(CH3)3CN-precovered Mo(110) (1.7 (CH3)3CN per nm²) with adsorbed SiH4, surface cell area 1.75 nm²; rev-vdW-DF2 (remark: an adsorbed state may be short-lived; it may split as it lands); nearest-neighbour Si_ads–Mo_surf distance 2.51 angstrom; nearest-neighbour H_ads–Mo_surf distance 1.82 angstrom; longest Si–H bond in the adsorbed species 1.76 angstrom
SiHF3/Mo3Si(110) (Si-terminated); rev-vdW-DF2; nearest-neighbour Si_ads–Mo_surf distance 2.52 angstrom; shortest Si(adsorbate)–Si(surface) bond length 2.90 angstrom; nearest-neighbour H_ads–Mo_surf distance 1.78 angstrom; nearest-neighbour F_ads–Mo_surf distance 2.38 angstrom; longest F–Si bond in the adsorbed species 1.69 angstrom; Si–H bond length in the adsorbate 1.81 angstrom